Cl_O (site 3 of 3) in Lu2Ge2O7 (C2/m) (1 of 21 replaced) was studied in CAM-B3LYP (remark: doubtful), where its calculated largest eigenvalue gap in the neighborhood of the Fermi level equals 4.724 eV. Within HLE17, stannite SnCdCu2S4 is found to have a calculated largest eigenvalue gap in the neighborhood of the Fermi level of 1.204 eV and a calculated energy of the lowest unoccupied state relative to the highest occupied state of 0.705 eV. Experiment gives it a band gap of 1.37 eV. Within HSE06, the (001) surface of LaZn2In (Pmma) (23.0 Å film) is found to have a density of electronic states g(E) within roughly 0.2 eV on either side of the Fermi level of 0.348 states/eV per atom. Zn2Au3Ti(110) (P4/mmm) (film 8.6 angstroms in thickness) was studied in HSE06, where its net spin moment equals 0.22 μB/atom. Te_Se (3-fold site) in Chevrel-phase Mo3Se4 (3.12% Te doping) was studied in HSE06 (remark: doubtful: the result may have an error that comes from the set-up or the analysis), where its calculated largest eigenvalue gap in the neighborhood of the Fermi level equals 0.220 eV. Experiment gives undoped Mo3Se4 (Chevrel phase, R-3) a band gap of 0 eV (a metal, no gap). SnInCu (P4/nmm) was studied in r²SCAN, where its cell length a equals 4.487 Å and its lattice parameter c equals 6.393 Å. GaNiYb(001) (Pnma) (film 7.3 angstroms in thickness) was studied in HSE06, where its WF equals 2.53 eV. Within PBEsol, Mn2BaPAs (I4mm) (remark: without LO-TO splitting) is found to have a highest phonon wavenumber at q = 0 (without LO–TO splitting) of 382 cm^-1.